Simulation summary

amorphous In-Zn oxide (In:Zn = 1:2), Zn atom (bonded to 4 O; 2.75 Å from the defect) at an O vacancy holding two H (charge 0; as two H on metals; the missing O was bonded to 1 In and 3 Zn; nearest metals Zn at 1.8 Å, In at 1.8 Å, Zn at 2.2 Å, Zn at 2.7 Å and In at 3.2 Å) | r2SCAN (remark: such values missed their lab check; a learned potential made the glass) | ⁶⁷Zn C_Q 24.8 MHz | η$_Q$ 0.60
amorphous ternary oxide containing indium and zinc in a mole ratio of 1 to 3, Zn atom (bonded to 4 O; 2.46 Å from the defect) at an O vacancy with one H 3.0 Å away (charge -1; as H on metal; the missing O was bonded to 1 In and 3 Zn; the metals nearest to the vacant site are Zn at 1.4 Å, Zn at 1.5 Å, In at 2.1 Å, Zn at 2.5 Å and Zn at 3.2 Å) | LAK on r2SCAN geometries (remark: such values missed their lab check; a learned potential made the glass; it may ionize in a larger cell; metals trap two of the electrons, and in HSE06 such forms are almost never as stable as charge +1; the sign means little, as η is near 1) | ⁶⁷Zn C_Q -24.0 MHz